DFT results

Q: What does r2SCAN+rVV10 give for Fm-3m MgS(100) on I-42d CuGaS2(110)?
A: The work of separation per unit area is 0.613 J m⁻², the minimum atom–atom distance between film and substrate is 2.42 Å and the potential step due to the interface dipole is -1.34 eV.